Ni2Si (Pnma), 0.2 at.% Si-rich by RPBE + dilute-defect thermodynamics (remark: the same calculation in r2SCAN missed its lab check on diffusion in compounds) -> effective activation energy of Ni vacancy diffusion along the c axis at 300 °C (formation + migration) 0.99 eV, effective activation energy for diffusion along c via the Si antisite-vacancy pair at 300 °C (formation + migration) 0.94 eV, effective activation energy of Ni interstitial diffusion along the c axis at 300 °C (formation + migration) 4.06 eV, effective activation energy of Si interstitial diffusion along the c axis at 300 °C (formation + migration) 3.07 eV
NiSi (Pnma), 0.2 at.% Ni-rich by PBEsol + dilute-defect thermodynamics (remark: the same calculation in r2SCAN missed its lab check on diffusion in compounds; a lower path may exist) -> sum of effective vacancy formation and migration energies for Ni vacancy diffusion along b at 300 °C 4.20 eV, E_a = E_f + E_m for diffusion along [010] mediated by Si antisite-vacancy pairs at 300 °C, effective value 8.08 eV